{"formula": "Pd2AsTe (11-20)", "sg": "#187", "case": "4.0 Å thick", "xc": "DFT-r2SCAN", "surface energy [J m-2]": 0.40}
{"formula": "Mg2GaGe", "sg": "P21/m", "case": "(010) surface, 7.9 Å film", "xc": "DFT-r2SCAN", "density of states within about 0.2 eV of the Fermi energy [states/eV per atom]": 0.395}